[rev-vdW-DF2] dimerized Si(100) slab (2×1 reconstruction, one terminal H per dimer atom), band of the bend of CH bonded to two C and Hf (the 5th highest in wavenumber of 6 such; 2 modes per cell) at the reacting site after the step Si-H* + HfCp(NMe2)3 → Si-Hf(C5H5)(NMe2)2* + HNMe2, 1.2 nm² supercell (remark: not checked against measurements; the product may have lower forms): infrared intensity (per cell, field normal to the surface) = 0.3 km/mol
[r²SCAN+rVV10] low-cristobalite SiO2(101) (single-silanol coverage: 4.9 nm⁻²), band of the skeletal bend at Mo bonded to three N and O (mixed with the skeletal bend at C bonded to three C and N; the lower in wavenumber of 2 such; 2 modes per cell) at the reacting site after the step O-H* + Mo(NtBu)2(NMe2)2 → O-Mo(NtBu)2(NMe2)* + HNMe2, 1.6 nm² supercell (remark: not checked against measurements; the product may have lower forms; less sure, as it couples to atoms that were held): infrared intensity (per cell, field normal to the surface) = 13 km/mol